Crystal  Case  Theory  Remark  Phonon thermal conductivity at 300 K and a defect density of 1 × 10¹⁷ cm⁻³ [W m-1 K-1]  κph (T = 300 K, n_def = 1 × 10¹⁸ cm⁻³) [W m-1 K-1]  κph (T = 300 K, n_def = 1 × 10¹⁹ cm⁻³) [W m-1 K-1]  κph (T = 300 K, N_def = 1 × 10²⁰ cm⁻³) [W m-1 K-1]
4H-silicon carbide  substitutional zinc on the silicon site, 4H, hex. Si site, net charge -1, 1 unpaired spin, excl. free-carrier scattering, orientation avg.  r2SCAN + T-matrix and Boltzmann transport  this method missed its lab check on dopants that give free carriers; the defect's scattering is probably a little low; leaves out scattering by the defect's spin or reorientation; rough, as its electronic state depends on the k-points  426  408  327  180